{"compound": "hexagonal carborundum", "space_group": "P63mc, #186", "system": "Si vacancy at the C-core 90° basal Shockley partial, 4H polytype, Burgers vector 1/3⟨1-100⟩, line along ⟨11-20⟩, glide plane (0001), core structure: glide set, with the double-period reconstruction, one defect per 12.3 Å of line", "method": "r2SCAN", "remark": "not checked against measurements; a neighbour fills the vacancy at the core or in the bulk", "transition level above the bulk valence band (+2/+1, at the core) [eV]": 0.84, "transition level above the bulk valence band (+1/0, at the core) [eV]": 0.98, "transition level above the bulk valence band (0/-1, at the core) [eV]": 1.58, "transition level above the bulk valence band (-1/-2, at the core) [eV]": 2.13, "transition level above the bulk valence band (+2/+1, in the bulk) [eV]": 0.93, "transition level above the bulk valence band (+1/-1, in the bulk) [eV]": 1.42}
{"compound": "cubic elemental silicon", "space_group": "Fd-3m, #227", "system": "Ti interstitial at the interstitial-type Frank partial dislocation, Burgers vector 1/3⟨111⟩, line along ⟨110⟩, fault plane (111), core structure: 5/7 ring, with every atom fourfold, one defect per 15.4 Å of line", "method": "r2SCAN", "remark": "not checked against measurements", "transition level above the bulk valence band (+1/0, at the core) [eV]": 0.33, "transition level above the bulk valence band (+1/0, in the bulk) [eV]": 0.69}
{"compound": "cubic gallium monoarsenide", "space_group": "F-43m, #216", "system": "Be substituting for Ga at the Ga core of a 30° Shockley partial, Burgers vector 1/6⟨112⟩, line along ⟨110⟩, glide plane (111), core structure: glide set, with its core atoms paired along the line, one defect per 16.0 Å of line", "method": "r2SCAN", "remark": "not checked against measurements; includes the potential of a charged line, which depends on the cell", "transition level above the bulk valence band (+1/-1, at the core) [eV]": 0.60}
{"compound": "hexagonal gallium mononitride", "space_group": "P63mc, #186", "system": "Na substituting for Ga at a c-type threading screw dislocation (TSD), screw dislocation, b = [0001], line parallel to b, lowest-energy core configuration found, 1 defect per 10.4 Å of dislocation length", "method": "HSE06 on r2SCAN geometries", "remark": "not checked against measurements", "transition level above the bulk valence band (-1/-2, in the bulk) [eV]": 1.07}